{"compound": "Bi2Te2S", "system": "2D sheet, bilayer, 180° twist, Te on top of Te", "method": "HSE06@PBE", "ionization potential [eV]": 5.5}
{"compound": "ZrTiSe4", "space_group": "P-3m1", "system": "2 + 2 superlattice", "method": "DFT-LDA", "density of states N(E) averaged over approximately E_F ± 0.4 eV [states/eV per atom]": 0.293}
{"compound": "SnVS4", "space_group": "No. 164", "method": "GGA-PBE", "density of states N(E) averaged over approximately E_F ± 0.4 eV [states/eV per atom]": 0.404, "spin polarization ratio near the Fermi energy [%]": 79.80, "max. atomic spin moment m_s [Bohr magnetons]": 1.405}
{"compound": "ZnSnTe2", "system": "2D sheet", "method": "r2SCAN+D3(BJ)", "formation energy from the elements [eV atom⁻¹]": -0.2}
{"compound": "TiSiGe2", "space_group": "No. 115", "system": "3:3 superlattice", "method": "DFT-LDA", "calculated band gap [eV]": 0.0}
{"compound": "Sc4GaYN6", "space_group": "No. 10", "system": "1:1 superlattice", "method": "DFT-LDA", "formation energy from the elements [eV atom⁻¹]": -1.9}
{"compound": "ZrSeTe", "system": "2D sheet, bilayer, 180° twist, Se on top of Te", "method": "DFT-LDA", "calculated band gap [eV]": 0.0}
{"compound": "H2CaCdO2Cl2", "space_group": "No. 156", "system": "1:1 superlattice", "method": "GGA-PBE", "K_0 [GPa]": 31}
{"compound": "L10 AgPd", "space_group": "P4/mmm", "system": "1 + 1 superlattice", "method": "DFT-LDA", "density of states N(E) averaged over approximately E_F ± 0.4 eV [states/eV per atom]": 0.575, "isotropically averaged Drude plasma energy [eV]": 6.536, "bare in-plane plasma frequency ω_p,ab [eV]": 6.725, "Drude ħω_p (c-axis component) [eV]": 6.140, "ρ_0λ averaged over transport directions [10⁻¹⁶ Ω m²]": 9.661, "ρλ perpendicular to the c-axis [10⁻¹⁶ Ω m²]": 8.704}
{"compound": "PbSrPI", "system": "2D sheet, bilayer, 180° twist, Pb on top of Sr", "method": "rev-vdW-DF2", "calculated band gap [eV]": 0.0}
{"compound": "Ga6P5As", "space_group": "No. 8", "method": "GFN1-xTB (tight binding)", "Voigt–Reuss–Hill shear modulus [GPa]": 34.38, "Young's modulus E in the Hill approximation [GPa]": 88.11, "Γ-point frequency of the computational cell's topmost phonon branch [cm^-1]": 335.3, "ν_H": 0.281, "H_V (empirical estimate) [GPa]": 5.192, "v_L (polycrystal) [km s⁻¹]": 5.351}
{"compound": "TaS2", "system": "2D sheet, bilayer, 180° twist, S on top of S", "method": "DFT-LDA", "workfunction [eV]": 6.2}